Computed values

Within rev-vdW-DF2, the SiH$_2$OH* fragmentation step giving SiH$_2$* + OH* on an Ru(0001) slab (remark: not checked against measurements; a bond is so stretched that an adsorbate may be little more than its pieces) is found to have a reaction energy with each species adsorbed separately of 0.63 eV.

Within r2SCAN+rVV10//rev-vdW-DF2, the decomposition of adsorbed C$_6$H$_6$ to an adsorbed CCHCHCHCHCH ring and an adsorbed hydrogen atom on Mo(111) (remark: not checked against measurements) is found to have a reaction energy with each species adsorbed separately of -0.01 eV.